Simulation summary

Compound & Symmetry & Method & Computed band-gap energy [eV] \\
\hline
orthorhombic Bi3Ag & Imm2, no. 44 & rev-vdW-DF2 & 0.00 \\